HSE06 on r2SCAN+rVV10 geometries run on unsupported (101) nanosheet comprising 5 cationic layers of orthorhombic Pbcn-HfO2, 4.9 x 5.7 x 5.2 Å reference cell for hkl, uncovered surfaces (remark: this method missed its lab check; the k-mesh can miss a band edge) finished: ionisation potential from the bulk valence band maximum averaged over the two faces = 7.42 eV
HSE06 on r2SCAN+rVV10 geometries run on freestanding (112)-oriented tetragonal ZrO2 (P42/nmc) thin film with a thickness of 5 cation layers, indices based on a 3.6 × 3.6 × 5.2 Å unit cell, bare surfaces, symmetry preserved (remark: not checked against measurements; keeps its phase only while its symmetry is held; the k-mesh can miss a band edge) finished: ionisation energy (mean of both faces) = 6.27 eV, electron affinity referenced to the mean vacuum level of the two surfaces = 1.43 eV, calculated bandgap (counting any surface states) = 4.85 eV
one-shot HSE06 on r2SCAN+rVV10 orbitals and geometries run on a free-standing (001) film of 6 cation layers cut from polar orthorhombic (Pca21) Hf0.5Zr0.5O2, polar axis c, Hf and Zr in alternate planes, 1×2 cell, with 1 × (O²⁻ added on the positive face and O²⁻ taken off on the negative face) per 53 Å² cell (remark: this method missed its lab check; it may have no barrier to the lower form; only metastable; the k-mesh can miss a band edge) finished: ionisation energy I from bulk Ev at the surface with positive bound charge = 8.27 eV, IE from the bulk valence band edge (P⁻ face) = 8.90 eV